Simulation summary

r2SCAN gives Ru substituting for Fe in MgFe2Pd9 (P4/mmm) (1 in 8) a density of states within about 0.4 eV of the Fermi level of 0.686 states/eV per atom, a spin polarisation near the Fermi level of -29.40 % and a largest spin moment on one atom of 3.472 μB.

r2SCAN predicts that a neutral tin-site vacancy in SnGe₆ (P1̄) (28-atom cell, Ge-rich) (remark: doubtful: it includes the strain energy of another functional's geometry) has a formation energy of 2.6 eV.

optB88-vdW gives the (100) surface of Zr2InAl (I4/mmm) (8.6 Å film) a work function of 3.6 eV.

r2SCAN predicts that a neutral magnesium-site vacancy (next to 3 Ag, 1 Ga and 10 Mg) in Mg₆Ag₂Ga (P3̄m1) (36-atom cell, from the pure elements) (remark: doubtful) has a formation energy of 0.5 eV.

HSE12s predicts that the (100) surface of KLiCrO₄ (I4̄) (8.3 Å film) has a calculated smallest direct gap of 4.642 eV.

r2SCAN+rVV10 predicts that the (010) surface of Fe₂P₂O₇ (ferrous pyrophosphate) (P2₁/c) (4.9 Å film) has a magnetic moment of 0.7 μB per atom.

HSE06 predicts that a neutral platinum-site vacancy (site 2 of 3) in Pt₅Sn (Cmmm) (36-atom cell, Sn-rich) (remark: doubtful: it includes the strain energy of another functional's geometry) has a formation energy of 0.6 eV.

r2SCAN predicts that the (010) surface of TiSiO₄ (titanium orthosilicate) (Cmmm) (6.3 Å film) has an ionization energy of 8.1 eV.

HSE06 gives the (010) surface of LuBiO4 (C2/c) (5.5 Å film) an ionization energy of 8.1 eV.

PBEsol predicts that Hf₃V₈Mo (Cm) (remark: doubtful: it relaxed to a cell whose proportions differ from the given one's by over 8%) has a density of states within about 0.4 eV of the Fermi level of 1.546 states/eV per atom.

r2SCAN predicts that a neutral hafnium-site vacancy (8-fold site) in Hf₃Ru₄Fe (P4/mmm) (32-atom cell) has a density of states within about 0.4 eV of the Fermi level of 0.534 states/eV per atom, a spin polarisation near the Fermi level of 13.87 % and a largest spin moment on one atom of 3.456 μB.

HSE06 gives the (010) surface of InAuNiSn (C2/m) (4.1 Å film) (remark: doubtful: it includes the strain energy of another functional's geometry) a surface energy of 0.9 J/m².

LDA gives copper-site manganese in CuAl₇ (P4/mmm) (1 in 8) (remark: doubtful) a net spin moment of the cell of 0.000 μB.

HISS predicts that the (101̄1) surface of ZrTa₂Ir₂Ga₂ (R3̄m) (11.1 Å film) has a density of states within about 0.2 eV of the Fermi level of 0.453 states/eV per atom.

r2SCAN+SOC gives Li₂TlCl₃ (Immm) an electron effective mass of 0.66 electron masses.

DD-PBE0 gives manganese-site antimony in Y₂ZnMnO₆ (C2/m) (1 in 4) a calculated widest gap near the Fermi level of 2.278 eV, a calculated gap between filled and empty levels of 2.278 eV, a net spin moment of the cell of 10 μB and a largest spin moment on one atom of 3.416 μB.

PET-OMat-S (machine-learned potential) gives NdSeF (P4/nmm) a volume of 20 Å³ per atom.

PET-OMAD-S (machine-learned potential) gives Ca4IrCu (C2/c) a volume of 27 Å³ per atom.

r2SCAN gives germanium-site antimony (site 1 of 2) in Y₈Ge₅Sn (I4̄) (1 in 10) a substitution energy of -0.3 eV.

PET-OMat-S (machine-learned potential) gives a neutral Ta vacancy (site 1 of 2) in TaSi2C3 (Cm) (36-atom cell, from the pure elements) a formation energy of 1.9 eV.

HSE12 predicts that a (010)-cut slab of Rb₂NiS₂ (about 11 Å thick (on the ordered crystal's own axes), with O for the outermost S) has an ionization energy of 3.1 eV.

BEEF-vdW gives the (100) surface of Ga₂Al₃Sb₅ (I4̄m2) (8.7 Å film) an electron affinity of 4.2 eV.

r2SCAN-L predicts that SrCuAs (P6̄m2) has a calculated band gap of 0.0 eV.

r2SCAN predicts that Ca₃Cu₄Ga₄ (I4̄3m) has a density of states within about 0.4 eV of the Fermi level of 0.418 states/eV per atom.